Calculations on the reaction BCl* → B* + Cl* on Rh(211) with harmonic transition-state theory on rev-vdW-DF2 (remark: this method missed its lab check on barriers) yield a log10(k1/s⁻¹), forward step, T = 200 °C of 9.6, a log10(k1/s⁻¹), forward step, T = 300 °C of 10.1, a log10(k1/s⁻¹), forward step, T = 400 °C of 10.4 and a log10(k_rev/s⁻¹) at 300 °C, per site at unit coverages of 5.3.